Computed values

Calculations on V_O in a-In-Sn-Zn-O (In:Sn:Zn = 1:1:1) with r2SCAN meta-GGA (remark: a learned potential made the glass; probably too shallow; leaves out levels buried in the valence band; some of its traps are shallow in r2SCAN, and may ionise in a larger cell) yield a SD over sites of the filled KS defect level, q = 0 of 0.24 eV.